First-principles data

Within DFT (r2SCAN), monoclinic OsRuP4 (space group P2/m, No. 10) is found to have a density of 7.827 g/cm³, a mean distance to the nearest neighbour of 2.274 Å, a lattice constant a of 5.104 Å, a lattice constant b of 2.923 Å, a lattice constant c of 5.905 Å and a β of the conventional cell of 90.05 °. monoclinic ordered CuGaS0.5Te1.5 (space group C2, No. 5) (+1% (001) biaxial strain) was studied in PET-MAD-S 1.6 (machine-learned potential) (remark: without LO-TO splitting), where its highest zone-center phonon frequency equals 285 cm⁻¹.